Simulation summary

- ordered SnSe₁.₂₅S₀.₇₅ (space group Cm, monoclinic): PBEsol+D3(BJ) mean electron mass 0.33 electron masses
- NaK3Br4 (space group Cmmm): PBEsol mean electron mass 0.36 electron masses
- Cu₂HfBr₆ (space group R3̄, rhombohedral): OFR2 mean electron mass 0.81 electron masses
- AuCu₂VSe₄ (space group P4̄2m, tetragonal): r²SCAN+SOC mean electron mass 1.51 electron masses
- ScGaO₃ (space group R3̄c, rhombohedral): WC mean electron mass 1.38 electron masses
- Zn2Cl3Br (space group Pmm2): MGGAC mean electron mass 0.40 electron masses
- SrSnO₂ (space group Pmmn, orthorhombic): PBEsol (remark: doubtful) mean electron mass 0.71 electron masses
- ordered Ba₀.₁₂₅Sr₀.₈₇₅Si₂ (space group Pm, monoclinic): PBEsol mean electron mass 0.32 electron masses
- Cu4TiTeS3 (space group Cm): PBEsol mean electron mass 0.65 electron masses
- Na₂CaGeCl₆ (space group R3, rhombohedral): vdW-DF-C09 (remark: doubtful) mean electron mass 2.45 electron masses
- SrBiSe₃ (space group C2/m, monoclinic): TASK mean electron mass 0.30 electron masses
- silver cadmium iodide (Ag₂CdI₄) (space group P4̄2m, tetragonal): LDA (VWN) mean electron mass 0.21 electron masses
- CuAgCdSnS4 (space group I-4): GAM mean electron mass 0.11 electron masses
- BeMg₄S₃Te₂ (space group R3m, rhombohedral): AM05 mean electron mass 0.25 electron masses
- LuSnSbTe₄ (space group R3m, rhombohedral): r²SCAN+rVV10 mean electron mass 0.23 electron masses
- Cu₂ZnHfSe₄ (space group I4̄2m, tetragonal): PBEsol (remark: doubtful) mean electron mass 0.56 electron masses